Compound; Space group; Case; Method; Calculated band gap [eV]
Y5CoHg4; P4/mmm; 2 GPa; HSE06; 0.00
Fe5SbAs3; Imm2; [001], [100] shear strain component = +4.5%; PBEsol; 0.00
VBiO3; Pm-3m; lattice fixed to that of AlBiO3; SCAN+rVV10; 0.00
Mo4Ru5Ag; C2/m; -; r²SCAN; 0.00